First-principles data

K3GdSi2O7 in P6_3/mcm, #193 was studied in r2SCAN, where its rms displacement along one axis at 298 K (K) equals 0.130 Å, its rms displacement along one axis at 298 K (Gd) equals 0.069 Å, its rms displacement along one axis at 298 K (Si) equals 0.073 Å and its rms displacement along one axis at 298 K (O) equals 0.123 Å. GdCuO3 in R-3c, #167 was studied in r2SCAN, where its mean on site force constant (Gd) equals 170 N/m, its mean on site force constant (Cu) equals 343 N/m and its mean on site force constant (O) equals 169 N/m. Within r2SCAN+U, MgCo2V2O8 in C2/m, #12 is found to have a highest phonon frequency of 909 cm-1, a highest longitudinal phonon frequency at gamma of 906 cm-1, a mean phonon frequency of 393 cm-1, a Debye temperature of the mean phonon frequency of 755 K, a widest phonon gap of 149 cm-1 and a zero point energy of 73.2 meV/atom. Within r2SCAN, BaMgPF in P4/nmm, #129 (at a temperature of 300 K) is found to have a cubic forces at classical thermal displacements percent of harmonic of 19, a four phonon percent of heat carrying phonons scattering of 7 and a tunnelling percent of conductivity of 2. Within HSE06 + SOC, hole carriers in alpha-tellurium dioxide in P4_12_12, #92 is found to have a Seebeck coefficient at 300 K (doping 1e+18 per cm³) of 716 μV/K, a Seebeck coefficient at 300 K (doping 1e+19 per cm³) of 518 μV/K, a Seebeck coefficient at 300 K (doping 1e+20 per cm³) of 321 μV/K and a Seebeck coefficient at 300 K (doping 1e+21 per cm³) of 136 μV/K. LaAsP4 in P2_1/m, #11 (at a temperature of 300 K) was studied in r2SCAN, where its median speed (heat carriers along the best direction) equals 1.9 km/s and its median lifetime (heat carriers along the best direction) equals 14 ps. Within r2SCAN, L12 TaIr3 in Pm-3m is found to have a highest phonon frequency of 220 cm-1, a mean phonon frequency of 146 cm-1, a Debye temperature of the mean phonon frequency of 281 K, a widest phonon gap of 0 cm-1, a zero point energy of 27.2 meV/atom and an isochoric specific heat at 298 K of 0.126 J/(g K). Within r2SCAN + SOC, hole carriers in SrCuScTe2S in Cmcm, #63 (remark: The undoped crystal's own electrons and holes change the coefficient by 10 μV/K or more up to 10¹⁸ per cm³ at 600 K and up to 10¹⁹ at 900 K, and the second set's often at heavier doping and lower temperature too. Those values hang on the gap, and on giving electrons and holes the same relaxation time. r2SCAN usually makes a gap too narrow. HSE06 gives these bands a gap of 0.90 eV) is found to have a Seebeck coefficient at 900 K (doping 1e+18 per cm³) of 73 μV/K, a Seebeck coefficient at 900 K (doping 1e+19 per cm³) of 310 μV/K, a Seebeck coefficient at 900 K (doping 1e+20 per cm³) of 217 μV/K and a Seebeck coefficient at 900 K (doping 1e+21 per cm³) of 90 μV/K. Within r2SCAN, La13Gd3O24 in C2, #5 (at a temperature of 300 K) is found to have a frequency below which heat is carried (50%) of 46 cm-1 and a frequency below which heat is carried (90%) of 96 cm-1. Within r2SCAN+U+rVV10, NH4Co(HCO2)Cl2 in C2/c, #15 is found to have a vibrational free energy (50 K) of 178 meV/atom, a vibrational free energy (100 K) of 177 meV/atom, a vibrational free energy (200 K) of 167 meV/atom, a vibrational free energy (298 K) of 152 meV/atom, a vibrational free energy (600 K) of 79 meV/atom and a vibrational free energy (1000 K) of -58 meV/atom. Al8C3N4 in R-3m, #166 was studied in r2SCAN, where its mean linear thermal expansion (1300 K) equals 7.1 ppm/K. Within r2SCAN, the O 1s level in ordered Hg0.5Cd0.5O in C2/m, #12 (reference: IrO2, in space group 136) is found to have a binding energy from the valence band top of 528.46 eV, a binding energy shift of -1.54 eV, an initial state part of the shift of -2.33 eV and a screening part of the shift of 0.79 eV.